Simulation summary

Hf$_{2}$Ru$_{6}$B (space group Fm$\bar{3}$m, no. 225) | SevenNet-0 (machine-learned potential) | G$_{VRH}$ 53.10 GPa | VRH-averaged elastic modulus E 148.2 GPa | elastic stiffness c11 305.8 GPa | elastic stiffness c12 201.6 GPa | elastic stiffness c44 53.77 GPa | ν$_{H}$ 0.396
Zn$_{2}$SiO$_{4}$-III (space group Pnma, no. 62) | PBEsol | frequency of the lowest Γ-point optical mode (negative values denote imaginary frequencies) 65.76 cm-1 | mean electronic dielectric constant ε$_{∞}$ 3.239 | orientationally averaged refractive index in the long-wavelength limit 1.800 [lab value: Zn2SiO4 (willemite): refractive index 1.691 (natural mineral)]
MgLa$_{3}$Y$_{2}$ (space group P4/mmm, no. 123) | r2SCAN (remark: doubtful: it relaxed to a cell whose proportions differ from the given one's by over 8%) | frequency of the lowest Γ-point optical mode (negative values denote imaginary frequencies) 47.69 cm-1
HfZr$_{2}$Se$_{3}$Te$_{3}$ (space group P3m1, no. 156), under 4.5 GPa pressure | r2SCAN+D3(BJ) | relative change in volume ΔV/V$_{0}$ -10.29 %
RbBiIn$_{2}$I$_{6}$ (space group R3, no. 146) | PBEsol (remark: without LO-TO splitting) | maximum zone-center phonon frequency (no LO-TO splitting) 105 cm-1
NaTl$_{4}$Br$_{3}$I$_{2}$ (space group C2/m, no. 12) | PET-MAD-S 1.6 (machine-learned potential) (remark: without LO-TO splitting) | maximum zone-center phonon frequency (no LO-TO splitting) 173 cm-1
RbKPb2S3 (space group Cm) | LDA | atomic volume 29.2 A^3/atom
chalcopyrite AgAlTe$_{2}$ | r2SCAN | unit cell dimension a 6.375 Å | lattice parameter c 12.10 Å | density 5.269 g/cm^3 | mean nearest-neighbour (NN) spacing 2.676 Å | min. Te–1NN distance 2.635 Å | first-shell Te bond distance (max.) 2.799 Å [lab value: a = 6.296, c = 11.83 Å (chalcopyrite)]
Ga$_{3}$AlPAs$_{3}$ (space group R3m, no. 160) | B3PW91 | calculated VBM–CBM gap 2.10 eV
TaNb$_{2}$Au$_{3}$ (space group P4/mmm, no. 123), at the lattice parameters of TaNb$_{2}$Rh$_{3}$ | vdW-DF-cx | N(E) within ~0.2 eV of E$_{F}$ 0.623 states/eV per atom
TiSn$_{2}$Se$_{6}$ (space group C2/m, no. 12) | rVV10 | atomic volume 25.7 A^3/atom
Zn$_{7}$S$_{3}$Te$_{4}$ (space group Imm2, no. 44) | r2SCAN+rVV10 (remark: doubtful: it includes the strain energy of another functional's geometry) | formation energy from the elements -0.69 eV atom⁻¹